Relaxed structures from a DFT study of interstitial C in GaAl3P4 (P-43m)

They can include metastable forms and reference structures, such as a clean host or a free molecule. Learned potentials proposed many of the starting structures, and made any amorphous part.

A periodic cell (Al18CGa6P24, charge +2), relaxed in r2SCAN with forces of up to 0.15 eV/Å left:
49
Lattice="-5.4726 -5.4726 5.4726 -5.4726 5.4726 5.4726 -5.4726 0 -10.9453" pbc="T T T"
P -6.874 -1.348 -9.51
P -9.645 -1.445 -6.767
P -7.091 1.226 -6.677
P -9.661 4.185 -6.736
Al -8.071 -2.666 -5.504
Ga -5.364 0.028 -5.509
Al -8.359 2.752 -5.386
Ga -11.013 -5.342 -5.322
P -6.709 -1.356 -4.143
P -9.64 1.321 -4.03
P -9.409 -3.936 -3.907
Al -8.052 0.04 -2.839
Al -11.881 -2.736 -2.728
C -9.978 -2.745 -2.737
Al -2.723 -0.005 -2.728
Al -10.969 2.749 -2.707
P -9.368 -1.564 -1.571
P -4.085 -1.381 -1.39
P -12.314 1.328 -1.377
P -6.806 1.375 -1.389
P -9.534 4.12 -1.423
Ga -10.916 -0.132 -0.141
Al -8.035 -2.818 0.026
Ga -5.453 -0.008 -0.019
Al -8.187 2.732 -0.03
P -9.522 -4.077 1.34
P -12.298 -1.409 1.295
P -9.555 1.292 1.251
P -6.826 -1.337 1.367
P -4.154 1.386 1.413
P -6.852 4.107 1.362
Al -10.931 -2.741 2.688
Al -8.211 0.008 2.714
Al -10.858 2.691 2.679
Al -5.535 -2.74 2.76
Al -2.882 -0.08 2.76
Al -13.506 -0.048 2.783
Al -5.525 2.777 2.788
P -9.621 -1.349 4.042
P -6.886 -4.08 4.148
P -12.196 1.351 4.089
P -6.866 1.367 4.123
Al -8.352 -2.748 5.413
Ga -10.91 -0.028 5.498
Ga -5.499 -0.001 5.486
Al -8.208 2.757 5.485
P -7.135 -1.218 6.733
P -9.636 1.433 6.842
Al -8.365 0.094 8.26

A periodic cell (Al18CGa6P24, charge +4), relaxed in r2SCAN with forces of up to 0.28 eV/Å left:
49
Lattice="-5.4726 -5.4726 5.4726 -5.4726 5.4726 5.4726 -5.4726 0 -10.9453" pbc="T T T"
P -6.872 1.349 -6.864
Al -8.26 -2.689 -5.724
Ga -5.232 0.211 -5.721
Al -8.212 2.705 -5.452
P -9.577 1.33 -4.132
P -4.087 1.359 -4.092
P -12.29 4.086 -4.085
P -9.282 -3.866 -3.868
P -7.059 -1.65 -3.883
C -7.849 -3.076 -3.094
Al -13.652 -0.012 -2.763
Al -2.693 0.007 -2.751
Al -10.945 2.673 -2.772
Al -5.498 2.707 -2.736
Al -11.024 -2.607 -2.642
Al -8.335 0.051 -2.619
P -7.07 -3.87 -1.672
P -14.989 -1.411 -1.41
P -6.824 1.333 -1.376
P -12.325 1.359 -1.394
P -9.706 -1.266 -1.263
P -4.012 -1.304 -1.318
P -9.61 3.971 -1.315
Al -8.32 -2.601 0.048
Ga -5.465 -0.004 0.001
Al -8.16 2.667 0.022
Ga -11.034 0.084 0.09
P -6.827 -1.375 1.345
P -4.097 1.369 1.332
P -12.314 -1.414 1.365
P -9.542 1.345 1.388
P -6.837 4.085 1.365
Al -5.468 -2.742 2.683
Al -8.163 -0.007 2.732
Al -2.747 0.011 2.671
Al -5.45 2.684 2.724
Al -13.718 -0.245 2.769
Al -10.683 2.781 2.785
P -9.528 -1.425 4.039
P -4.152 -1.314 4.004
P -6.803 -4.086 4.077
P -6.826 1.362 4.095
Ga -5.691 5.184 5.186
Ga -5.48 -0.006 5.446
Al -8.167 2.717 5.449
Al -8.187 -2.774 5.468
Ga -10.638 -0.296 5.695
P -6.84 -1.375 6.799
P -9.545 1.379 6.824

A periodic cell (Al18CGa6P24), relaxed in r2SCAN with forces of up to 0.33 eV/Å left:
49
Lattice="-5.4726 -5.4726 5.4726 -5.4726 5.4726 5.4726 -5.4726 0 -10.9453" pbc="T T T"
P -6.828 1.382 -6.974
Al -8.207 -2.703 -5.562
Ga -5.4 0.085 -5.64
Al -8.202 2.693 -5.579
P -6.848 -1.211 -4.322
P -9.58 -4.106 -4.231
P -9.579 1.391 -4.164
Al -5.683 -2.679 -2.971
Al -10.904 -2.747 -2.822
Al -8.18 0.043 -2.835
Al -10.912 2.79 -2.8
Al -13.654 0.008 -2.732
Al -2.834 -0.041 -2.713
P -9.506 -1.371 -1.469
P -9.464 4.186 -1.499
P -4.275 -1.43 -1.411
P -12.266 1.402 -1.42
P -6.857 1.385 -1.411
P -6.612 -3.984 -0.701
Ga -10.899 -0.013 -0.099
Al -8.248 2.74 -0.059
Ga -5.529 0.015 -0.006
Al -8.225 -2.503 0.149
P -12.243 -1.467 1.192
P -9.548 -4.085 1.322
P -1.411 -1.371 1.317
P -9.627 1.394 1.313
P -4.136 1.374 1.344
P -6.889 -1.206 1.511
P -6.954 3.94 1.515
Al -13.54 -0.006 2.457
Al -10.949 -2.737 2.699
Al -5.539 -2.725 2.745
Al -2.753 -0.002 2.674
Al -8.31 0.119 2.82
Al -5.496 2.654 2.798
C -12.403 1.423 3.119
P -6.912 -4.124 4.08
P -9.642 -1.359 4.127
P -4.133 -1.35 4.052
P -4.111 4.095 4.062
P -6.889 1.378 4.189
Ga -5.509 5.457 5.41
Al -8.234 -2.73 5.462
Ga -5.489 -0.012 5.468
Al -8.312 2.74 5.467
Ga -10.965 -0.26 5.75
P -6.844 -1.372 6.823
P -9.608 1.353 6.899

A periodic cell (Al18CGa6P24, atomic moments summing to 1 μB), relaxed in r2SCAN:
49
Lattice="-5.4726 -5.4726 5.4726 -5.4726 5.4726 5.4726 -5.4726 0 -10.9453" pbc="T T T"
Al -8.221 -0.055 -8.191
P -6.853 1.415 -6.916
P -9.488 -1.464 -6.753
Ga -5.324 0.21 -5.622
Ga -10.922 -0.05 -5.48
Al -8.215 2.721 -5.48
Al -8.172 -3.012 -5.418
P -9.651 -4.262 -4.096
C -6.877 -2.416 -4.099
P -9.644 1.418 -4.112
P -6.729 -0.721 -4.021
Al -10.923 -2.753 -2.806
Al -2.775 -0.043 -2.74
Al -11.035 2.727 -2.741
Al -5.468 2.723 -2.729
Al -8.328 0.204 -2.611
P -4.197 -1.472 -1.471
P -9.522 -1.427 -1.412
P -12.302 1.234 -1.43
P -6.834 1.425 -1.289
P -9.62 4.046 -1.348
Al -8.112 -2.732 -0.005
Ga -10.918 -0.087 -0.034
Ga -5.456 -0.053 -0.026
Al -8.233 2.73 0.068
P -9.498 -4.032 1.362
P -12.31 -1.412 1.363
P -6.759 -1.414 1.394
P -9.519 1.228 1.352
P -4.102 1.308 1.369
P -6.859 4.059 1.421
Al -8.166 -0.091 2.747
Al -11.019 2.458 2.673
Al -5.487 2.662 2.733
Al -5.421 -2.797 2.783
Al -13.702 -0.085 2.75
P -6.857 -4.168 4.097
P -9.56 -1.424 4.124
P -6.839 1.307 4.106
P -4.122 4.043 4.079
P -12.331 1.224 4.17
Al -8.271 2.674 5.424
Al -8.2 -2.807 5.474
Ga -10.943 -0.095 5.521
Ga -5.53 5.368 5.453
P -6.83 -1.416 6.797
P -9.578 1.305 6.843
P -6.929 4.046 6.814
Al -8.214 -0.091 8.167

A periodic cell (Al18CGa6P24, charge -2), relaxed in r2SCAN with forces of up to 0.31 eV/Å left:
49
Lattice="-5.4726 -5.4726 5.4726 -5.4726 5.4726 5.4726 -5.4726 0 -10.9453" pbc="T T T"
Al -8.178 0.021 -8.198
P -6.76 1.411 -6.906
P -9.485 -1.35 -6.774
Ga -5.478 0.02 -5.515
Al -8.155 2.718 -5.476
Ga -10.914 -0.008 -5.447
Al -8.29 -2.818 -5.2
P -10.458 -3.915 -4.952
P -6.792 -1.317 -4.091
P -9.553 1.388 -4.077
P -12.233 -1.346 -4.012
C -9.154 -3.741 -3.655
Al -10.667 -2.801 -2.777
Al -2.847 -0.03 -2.845
Al -5.491 -2.731 -2.721
Al -13.65 0.018 -2.69
Al -8.177 0.013 -2.716
Al -10.968 2.708 -2.682
P -4.106 -1.4 -1.373
P -6.814 1.383 -1.358
P -9.562 4.157 -1.426
P -9.531 -1.301 -1.296
P -12.362 1.395 -1.251
Al -8.161 -2.698 0.032
Ga -10.95 0.01 0.043
Ga -5.452 -0.023 0.002
Al -8.229 2.751 -0.042
P -9.624 -4.058 1.312
P -4.058 1.34 1.328
P -6.777 -1.382 1.436
P -12.364 -1.309 1.416
P -9.567 1.391 1.389
P -6.861 4.066 1.353
Al -10.944 -2.688 2.749
Al -8.196 -0.009 2.745
Al -13.744 0.251 2.696
Al -5.466 2.657 2.679
Al -5.414 -2.78 2.88
P -6.976 -4.202 3.95
P -4.071 3.966 4.013
P -9.512 -1.395 4.147
P -6.832 1.351 4.114
P -12.267 1.368 4.171
Ga -5.715 5.106 5.221
Al -8.042 -2.785 5.52
Ga -10.923 -0.039 5.5
Al -8.261 2.655 5.488
P -9.597 1.328 6.896
P -6.931 3.966 6.872

A periodic cell (Al18CGa6P24, charge -1, atomic moments summing to 0.4 μB), relaxed in r2SCAN with forces of up to 0.38 eV/Å left:
49
Lattice="-5.4726 -5.4726 5.4726 -5.4726 5.4726 5.4726 -5.4726 0 -10.9453" pbc="T T T"
Al -8.182 0.01 -8.192
P -6.757 1.412 -6.906
P -9.492 -1.379 -6.773
Ga -10.917 -0.025 -5.451
Ga -5.468 0.023 -5.517
Al -8.161 2.721 -5.476
Al -8.226 -2.749 -5.194
P -10.415 -3.936 -4.946
P -6.768 -1.3 -4.061
P -9.558 1.38 -4.084
P -12.236 -1.388 -4.031
C -9.175 -3.765 -3.689
Al -2.844 -0.027 -2.838
Al -10.658 -2.743 -2.738
Al -5.469 -2.737 -2.707
Al -13.645 -0.003 -2.695
Al -8.173 0.032 -2.71
Al -10.96 2.711 -2.687
P -4.098 -1.395 -1.365
P -6.815 1.392 -1.352
P -9.563 4.157 -1.425
P -9.51 -1.292 -1.284
P -12.359 1.397 -1.257
Al -8.154 -2.71 0.041
Ga -10.954 0.013 0.045
Ga -5.457 -0.022 -0.001
Al -8.229 2.754 -0.034
P -9.62 -4.059 1.317
P -4.071 1.331 1.339
P -6.784 -1.375 1.43
P -12.365 -1.31 1.408
P -9.566 1.387 1.387
P -6.864 4.071 1.357
Al -10.951 -2.694 2.744
Al -8.196 -0.003 2.746
Al -13.734 0.22 2.7
Al -5.477 2.66 2.68
Al -5.43 -2.773 2.835
P -6.973 -4.192 3.966
P -4.077 3.972 4.016
P -9.535 -1.382 4.131
P -6.828 1.346 4.12
P -12.273 1.367 4.163
Ga -5.738 5.085 5.212
Al -8.117 -2.77 5.494
Ga -10.934 -0.038 5.5
Al -8.261 2.655 5.485
P -9.589 1.316 6.89
P -6.933 3.969 6.877

A periodic cell (Al18CGa6P24, charge +1, atomic moments summing to 0.5 μB), relaxed in r2SCAN with forces of up to 0.30 eV/Å left:
49
Lattice="-5.4726 -5.4726 5.4726 -5.4726 5.4726 5.4726 -5.4726 0 -10.9453" pbc="T T T"
P -6.847 1.378 -6.942
Al -8.225 -2.702 -5.566
Ga -5.443 0.05 -5.613
Al -8.215 2.709 -5.559
P -6.859 -1.274 -4.265
P -9.612 -4.08 -4.235
P -9.577 1.388 -4.155
P -4.122 1.36 -4.124
Al -5.593 -2.726 -2.971
Al -10.942 -2.746 -2.81
Al -8.191 0.034 -2.821
Al -5.508 2.748 -2.764
Al -10.919 2.785 -2.801
Al -13.637 0.005 -2.73
Al -2.811 -0.042 -2.72
P -9.553 -1.357 -1.466
P -9.491 4.186 -1.487
P -4.241 -1.447 -1.416
P -12.278 1.414 -1.417
P -6.857 1.374 -1.41
P -6.768 -4.041 -0.641
Ga -10.929 0.008 -0.094
Al -8.225 2.76 -0.079
Ga -5.508 0.008 -0.031
Al -8.361 -2.469 0.199
P -12.272 -1.422 1.228
P -1.401 -1.359 1.323
P -9.58 1.377 1.287
P -4.132 1.374 1.322
P -6.866 -1.244 1.464
P -6.91 4 1.453
Al -13.627 0.017 2.463
Al -5.528 -2.73 2.747
Al -2.759 0.006 2.673
Al -8.257 0.108 2.787
Al -5.477 2.677 2.766
C -12.373 1.379 3.182
P -4.136 -1.344 4.047
P -6.9 -4.127 4.071
P -9.605 -1.361 4.085
P -6.864 1.387 4.153
Al -8.219 -2.737 5.449
Ga -5.507 5.451 5.404
Ga -5.479 -0.005 5.462
Al -8.26 2.75 5.453
Ga -10.813 -0.246 5.743
P -6.849 -1.367 6.808
P -9.567 1.384 6.893
P -9.576 -1.368 9.528

A periodic cell (Al18CGa6P24, charge +3, atomic moments summing to 0.5 μB), relaxed in r2SCAN with forces of up to 0.16 eV/Å left:
49
Lattice="-5.4726 -5.4726 5.4726 -5.4726 5.4726 5.4726 -5.4726 0 -10.9453" pbc="T T T"
P -6.882 1.357 -6.851
Al -8.248 -2.706 -5.681
Ga -5.255 0.19 -5.698
Al -8.211 2.707 -5.437
P -9.578 1.339 -4.114
P -4.095 1.362 -4.08
P -12.294 4.103 -4.08
P -9.326 -3.89 -3.885
P -7.065 -1.621 -3.886
C -7.805 -3.143 -3.148
Al -10.951 2.678 -2.768
Al -10.988 -2.65 -2.667
Al -8.295 0.027 -2.65
Al -2.698 0.01 -2.743
Al -5.507 2.705 -2.734
P -7.067 -3.887 -1.632
P -14.98 -1.409 -1.412
P -6.831 1.343 -1.365
P -12.325 1.361 -1.388
P -9.675 -1.289 -1.284
P -4.028 -1.323 -1.336
P -9.604 3.992 -1.337
Al -8.286 -2.642 0.023
Ga -5.471 -0.012 -0.002
Al -8.176 2.677 0.014
Ga -11.005 0.057 0.062
P -4.103 1.369 1.339
P -12.31 -1.399 1.366
P -6.838 -1.373 1.355
P -9.553 1.356 1.383
P -6.845 4.094 1.358
Al -5.47 -2.729 2.691
Al -8.171 0.002 2.726
Al -2.755 0.014 2.692
Al -5.455 2.7 2.722
Al -13.705 -0.204 2.754
Al -10.738 2.768 2.768
P -9.533 -1.419 4.04
P -4.145 -1.325 4.032
P -6.802 -4.083 4.09
P -6.821 1.361 4.091
Ga -5.647 5.216 5.221
Al -8.159 2.729 5.442
Al -8.192 -2.763 5.475
Ga -5.479 -0.006 5.468
Ga -10.672 -0.256 5.657
P -6.846 -1.382 6.818
P -9.55 1.393 6.816
Al -8.179 -0.001 8.177

A periodic cell (Al18CGa6P24, charge +2), relaxed in r2SCAN with forces of up to 0.51 eV/Å left:
49
Lattice="-5.4726 -5.4726 5.4726 -5.4726 5.4726 5.4726 -5.4726 0 -10.9453" pbc="T T T"
P -6.859 1.354 -6.796
Al -7.877 -2.428 -5.744
Ga -10.956 0 -5.44
Ga -5.461 0.028 -5.422
Al -8.2 2.751 -5.42
P -9.585 -4.104 -5.074
P -12.235 -1.453 -4.076
P -9.559 1.348 -4.101
P -6.807 -1.341 -4.032
C -9.553 -4.09 -3.447
Al -2.81 -0.013 -2.78
Al -10.883 2.742 -2.758
Al -8.217 0.02 -2.691
Al -10.882 -2.774 -2.597
P -4.103 -1.373 -1.35
P -12.25 1.328 -1.402
P -6.817 -4.073 -1.303
P -9.549 -1.347 -1.307
P -6.844 1.379 -1.35
P -9.605 4.106 -1.322
Ga -5.487 -0.01 -0.006
Al -8.209 2.726 0.02
Al -8.185 -2.712 0.052
Ga -10.931 -0.007 0.072
P -4.119 1.37 1.347
P -9.604 -4.049 1.384
P -6.827 -1.35 1.403
P -1.415 -1.412 1.405
P -12.383 -1.295 1.425
P -9.565 1.37 1.395
P -6.862 4.102 1.385
Al -5.455 -2.751 2.698
Al -2.744 0.064 2.712
Al -5.511 2.685 2.705
Al -10.982 -2.699 2.764
Al -8.209 -0.002 2.765
Al -10.92 2.712 2.77
Al -13.713 0.066 2.884
P -6.905 -4.082 4.045
P -9.576 -1.368 4.122
P -4.12 -1.331 4.071
P -6.843 1.357 4.134
P -4.074 4.04 4.052
Ga -5.817 5.134 5.148
Al -8.219 -2.727 5.493
Ga -10.949 -0.031 5.494
Al -8.25 2.694 5.478
P -9.569 1.324 6.858
Al -8.169 -0.038 8.167

A periodic cell (Al18CGa6P24, charge +2), relaxed in r2SCAN with forces of up to 0.12 eV/Å left:
49
Lattice="-5.4726 -5.4726 5.4726 -5.4726 5.4726 5.4726 -5.4726 0 -10.9453" pbc="T T T"
P -6.651 1.249 -6.97
Al -8.247 -2.704 -5.471
Ga -5.373 -0.072 -5.469
Al -7.36 2.782 -5.477
C -9.256 2.736 -5.434
P -9.807 1.534 -4.274
P -9.574 -4.141 -4.152
P -6.86 -1.332 -4.139
P -12.395 -1.4 -3.997
Al -8.201 0.138 -2.862
Al -10.853 -2.707 -2.793
Al -5.522 -2.703 -2.726
Al -2.802 0.01 -2.7
Al -11.135 2.814 -2.683
Al -13.768 -0.102 -2.569
P -9.542 -1.268 -1.452
P -6.868 -4.09 -1.362
P -6.854 1.404 -1.394
P -9.56 4.045 -1.43
P -4.171 -1.362 -1.328
P -12.371 1.349 -1.329
Al -8.211 -2.683 -0.029
Ga -5.541 0.008 0.011
Ga -10.832 0.12 -0.03
Al -8.195 2.754 -0.009
Ga -0.232 0.061 0.135
P -9.571 -4.078 1.348
P -6.89 -1.349 1.397
P -1.563 -1.338 1.449
P -4.221 1.409 1.426
P -9.558 1.454 1.389
P -6.907 4.147 1.392
P -12.075 -1.201 1.491
Al -13.696 0.015 2.739
Al -8.297 -0.01 2.739
Al -5.699 2.674 2.745
Al -10.86 -2.738 2.81
Al -5.553 -2.722 2.792
Al -2.895 0.055 2.809
P -6.94 -4.076 4.152
P -9.587 -1.339 4.185
P -4.209 -1.334 4.185
P -7.024 1.371 4.153
P -4.373 3.925 4.347
Ga -10.994 0.018 5.515
Ga -5.725 -0.042 5.456
Al -8.292 -2.728 5.553
Al -8.356 2.717 5.561
P -9.655 1.309 6.985

A periodic cell (Al18CGa6P24, charge +1, atomic moments summing to 0.5 μB), relaxed in r2SCAN with forces of up to 0.30 eV/Å left:
49
Lattice="-5.4726 -5.4726 5.4726 -5.4726 5.4726 5.4726 -5.4726 0 -10.9453" pbc="T T T"
P -6.822 1.471 -6.879
P -9.393 -1.142 -6.636
Al -8.308 -3.554 -5.569
Ga -5.433 0.155 -5.513
Al -8.224 2.759 -5.48
C -8.192 -1.682 -5.432
P -6.989 -1.122 -4.258
P -9.622 1.469 -4.076
P -9.732 -4.367 -4.007
Al -5.613 -2.713 -2.878
Al -10.893 -2.694 -2.774
Al -2.755 0.005 -2.756
Al -8.258 0.136 -2.696
Al -5.467 2.744 -2.704
Al -11.024 2.781 -2.714
P -4.204 -1.369 -1.461
P -12.211 1.106 -1.509
P -6.862 -4.103 -1.406
P -9.475 -1.402 -1.385
P -6.846 1.402 -1.327
P -9.647 4.084 -1.308
Al -8.121 -2.731 0.041
Ga -10.877 -0.126 0.011
Ga -5.479 -0.006 -0.001
Al -8.249 2.73 0.026
P -4.119 1.396 1.333
P -9.55 -4.043 1.384
P -12.316 -1.399 1.386
P -1.507 -1.42 1.373
P -9.62 1.351 1.358
P -6.879 4.117 1.35
P -6.757 -1.368 1.463
Al -8.223 0.007 2.742
Al -2.701 0.122 2.694
Al -5.51 2.741 2.692
Al -13.691 -0.105 2.807
Al -5.356 -2.74 2.873
P -6.834 -4.135 4.103
P -9.575 -1.352 4.113
P -6.888 1.417 4.081
P -4.134 4.071 4.073
Al -8.204 -2.751 5.429
Al -8.326 2.728 5.419
Ga -10.973 0.006 5.461
Ga -5.535 0.138 5.51
Ga -5.595 5.326 5.452
P -6.804 -1.408 6.761
P -9.595 1.354 6.853
Al -8.23 -0.122 8.102

A periodic cell (Al18CGa6P24, charge +1, atomic moments summing to 0.5 μB), relaxed in r2SCAN with forces of up to 0.15 eV/Å left:
49
Lattice="-5.4726 -5.4726 5.4726 -5.4726 5.4726 5.4726 -5.4726 0 -10.9453" pbc="T T T"
P -6.877 -1.341 -9.513
P -7.092 1.235 -6.706
P -9.661 4.196 -6.732
Al -8.098 -2.699 -5.497
Ga -5.381 0.027 -5.519
Al -8.348 2.747 -5.402
Ga -10.979 -5.32 -5.29
P -6.73 -1.346 -4.154
P -9.637 1.338 -4.044
P -9.359 -3.943 -3.92
Al -8.083 0.041 -2.819
Al -11.796 -2.736 -2.734
C -9.918 -2.738 -2.738
Al -2.73 -0.009 -2.723
Al -10.97 2.745 -2.711
P -9.317 -1.546 -1.563
P -4.098 -1.386 -1.387
P -12.304 1.329 -1.383
P -6.8 1.387 -1.394
P -9.533 4.11 -1.417
Ga -10.888 -0.152 -0.168
Al -8.07 -2.793 0.018
Ga -5.475 -0.012 -0.015
Al -8.191 2.729 -0.028
P -9.521 -4.089 1.343
P -12.286 -1.418 1.284
P -9.563 1.292 1.257
P -6.834 -1.345 1.384
P -4.163 1.382 1.406
P -6.851 4.104 1.37
Al -10.929 -2.743 2.678
Al -13.535 -0.053 2.75
Al -8.217 0.013 2.72
Al -10.889 2.693 2.675
Al -5.545 -2.735 2.774
Al -2.889 -0.076 2.762
Al -5.518 2.778 2.795
P -9.622 -1.353 4.044
P -12.219 1.343 4.09
P -6.871 1.374 4.129
P -6.888 -4.09 4.159
P -4.176 -1.44 4.174
Al -8.352 -2.746 5.42
Ga -10.921 -0.019 5.489
Ga -5.506 -0.007 5.5
Al -8.219 2.758 5.496
P -7.14 -1.23 6.746
P -9.647 1.432 6.855
Al -8.358 0.095 8.261

A periodic cell (Al18CGa6P24, charge +2), relaxed in r2SCAN with forces of up to 0.23 eV/Å left:
49
Lattice="-5.4726 -5.4726 5.4726 -5.4726 5.4726 5.4726 -5.4726 0 -10.9453" pbc="T T T"
Al -8.054 0.064 -8.267
P -6.69 1.384 -6.917
P -9.394 -1.205 -6.664
Ga -5.367 -0.044 -5.56
Al -8.029 2.776 -5.602
Al -8.011 -2.793 -5.459
C -9.934 -0.007 -5.494
P -9.344 1.173 -4.33
P -9.522 -4.087 -4.188
P -6.706 -1.389 -4.151
Al -10.895 2.616 -2.899
Al -10.837 -2.699 -2.816
Al -8.013 -0.082 -2.735
Al -2.734 0.018 -2.743
P -12.282 1.324 -1.484
P -9.534 4.03 -1.513
P -9.51 -1.344 -1.431
P -4.159 -1.309 -1.386
P -6.813 1.398 -1.387
Ga -10.915 -0.004 -0.087
Al -8.186 -2.743 -0.023
Ga -5.529 -0.01 0.006
Al -8.203 2.74 -0.045
P -9.546 -4.115 1.32
P -12.261 -1.359 1.321
P -9.612 1.38 1.277
P -6.879 -1.355 1.391
P -4.166 1.285 1.428
P -6.866 4.095 1.372
Al -8.352 -0.025 2.65
Al -10.92 -2.747 2.694
Al -13.646 0.001 2.676
Al -10.899 2.707 2.732
Al -5.502 2.726 2.737
Al -5.532 -2.619 2.861
P -7.145 1.51 3.977
P -6.871 -4.085 4.147
P -9.625 -1.362 4.121
P -12.31 1.368 4.075
P -4.155 4.05 4.152
Ga -5.484 -5.46 5.473
Al -8.36 -2.825 5.472
Ga -10.994 0.026 5.503
Ga -6.387 0.004 5.452
Al -8.364 2.83 5.509
P -6.825 4.06 6.806
P -9.659 1.449 6.925
P -7.094 -1.503 6.965
Al -8.358 0.015 8.269

A periodic cell (Al18CGa6P24, charge +1, atomic moments summing to 0.5 μB), relaxed in r2SCAN with forces of up to 0.12 eV/Å left:
49
Lattice="-5.4726 -5.4726 5.4726 -5.4726 5.4726 5.4726 -5.4726 0 -10.9453" pbc="T T T"
C -8.202 0.007 -7.174
P -9.394 -1.198 -6.633
P -7.02 1.196 -6.579
Ga -11.004 0.021 -5.372
Al -8.196 -2.785 -5.327
Ga -5.455 -0.046 -5.307
Al -8.298 2.764 -5.339
P -9.635 -4.149 -4.052
P -6.861 -1.399 -3.989
P -9.671 1.387 -4.007
Al -2.662 0.048 -2.754
Al -11.1 -2.886 -2.673
Al -8.323 -0.05 -2.709
Al -5.505 2.747 -2.736
Al -11.01 2.781 -2.654
P -4.055 -1.356 -1.424
P -6.938 1.375 -1.437
P -6.841 -4.107 -1.344
P -9.686 -1.464 -1.349
P -12.369 1.38 -1.332
P -9.62 4.135 -1.316
Ga -5.553 -0.014 -0.171
Al -8.216 -2.751 0.007
Ga -10.981 -0.009 0.003
Al -8.229 2.746 -0.002
P -4.225 1.498 1.062
P -6.8 -1.357 1.312
P -9.59 1.367 1.336
P -9.563 -4.081 1.419
P -12.349 -1.343 1.403
P -6.827 4.104 1.357
Al -2.782 -0.011 1.901
Al -8.203 -0.005 2.647
Al -5.311 -2.588 2.696
Al -5.455 2.72 2.7
Al -13.704 0.001 2.791
Al -10.924 2.703 2.762
P -6.716 -4.004 4.038
P -9.588 -1.31 4.031
P -6.796 1.29 4.02
Al -8.175 -2.649 5.325
Al -8.182 2.657 5.329
Ga -10.929 0.012 5.479
P -6.723 3.988 6.597
P -9.522 1.398 6.814
P -6.875 -1.422 6.865
Al -8.198 0.008 8.195
P -9.526 -1.413 9.523
Ga -10.853 0.018 10.825

A periodic cell (Al18CGa6P24, charge +1, atomic moments summing to 0.5 μB), relaxed in r2SCAN with forces of up to 0.12 eV/Å left:
49
Lattice="-5.4726 -5.4726 5.4726 -5.4726 5.4726 5.4726 -5.4726 0 -10.9453" pbc="T T T"
Al -8.025 -0.089 -8.198
P -9.496 -1.398 -6.893
P -6.708 1.304 -6.854
Al -8.154 -2.777 -5.501
Ga -5.406 -0.056 -5.458
Ga -10.816 -0.008 -5.52
Al -8.032 2.645 -5.456
P -9.526 -4.215 -4.219
P -12.163 -1.384 -4.157
P -6.814 -1.4 -4.104
P -9.484 1.35 -4.133
Al -10.853 -2.819 -2.798
Al -13.516 0.002 -2.82
Al -10.89 2.692 -2.792
Al -5.485 -2.73 -2.681
Al -8.167 -0.043 -2.724
Al -2.849 0.058 -2.685
Al -5.505 2.703 -2.697
P -14.755 -1.58 -1.561
P -9.536 -1.422 -1.391
P -12.239 1.35 -1.394
P -9.58 4.085 -1.432
P -4.151 -1.316 -1.263
P -6.853 1.349 -1.315
Al -8.318 2.69 -0.054
Al -8.184 -2.749 0.021
Ga -10.911 -0.047 -0.018
Ga -5.473 0.113 0.176
P -7.104 4.207 1.27
P -9.61 -4.076 1.382
P -12.267 -1.382 1.383
P -6.841 -1.377 1.43
P -9.601 1.345 1.406
P -3.851 1.492 1.55
Al -13.651 -0.022 2.715
Al -6.28 2.702 2.733
C -4.405 2.702 2.731
Al -5.456 -2.763 2.754
Al -8.325 -0.112 2.76
P -6.79 -4.179 4.082
P -12.309 1.34 4.126
P -9.609 -1.475 4.176
P -7.052 1.2 4.235
Ga -5.383 5.286 5.306
Al -8.057 -2.738 5.446
Ga -10.946 -0.042 5.496
Al -8.308 2.71 5.542
P -6.774 4.013 6.76
P -9.597 1.297 6.897

A periodic cell (Al18CGa6P24, atomic moments summing to 0.9 μB), relaxed in r2SCAN with forces of up to 0.17 eV/Å left:
49
Lattice="-5.4726 -5.4726 5.4726 -5.4726 5.4726 5.4726 -5.4726 0 -10.9453" pbc="T T T"
Al -8.206 -0.006 -8.181
P -6.791 1.399 -6.893
P -9.518 -1.414 -6.758
Ga -10.927 -0.017 -5.456
Ga -5.476 0.022 -5.511
Al -8.183 2.728 -5.461
Al -8.17 -2.764 -5.229
P -10.309 -4.027 -4.843
P -12.229 -1.418 -4.054
P -6.77 -1.308 -4.056
P -9.562 1.368 -4.085
C -9.128 -3.78 -3.642
Al -2.849 -0.015 -2.842
Al -10.696 -2.758 -2.69
Al -13.634 -0.017 -2.715
Al -8.173 0.034 -2.709
Al -10.94 2.723 -2.702
P -4.093 -1.384 -1.363
P -6.817 1.394 -1.353
P -9.563 4.168 -1.422
P -9.514 -1.297 -1.293
P -12.343 1.385 -1.29
Al -8.164 -2.713 0.034
Ga -10.941 0.02 0.039
Ga -5.468 -0.021 -0.004
Al -8.223 2.76 -0.034
P -9.63 -4.055 1.316
P -6.803 -1.371 1.415
P -12.364 -1.301 1.392
P -4.085 1.327 1.351
P -9.558 1.392 1.382
P -6.864 4.084 1.361
Al -10.964 -2.692 2.738
Al -8.198 0.001 2.748
Al -5.488 2.666 2.681
Al -5.441 -2.759 2.784
Al -13.669 0.197 2.755
Al -10.928 2.736 2.767
P -6.983 -4.15 3.959
P -4.087 4.001 4.024
P -9.549 -1.381 4.119
P -6.833 1.352 4.118
P -12.244 1.38 4.186
Ga -5.816 5.106 5.127
Al -8.172 -2.759 5.49
Ga -10.921 -0.037 5.508
Al -8.257 2.664 5.48
P -9.574 1.318 6.888
P -6.916 4.008 6.867
